First-principles data

Calculations on Sr₂As₇I [#11] with HSE06 yield a calculated band gap of 1.48 eV.

Calculations on CuHg₂BS₄ [#82] with r2SCAN yield a calculated band gap of 0.43 eV.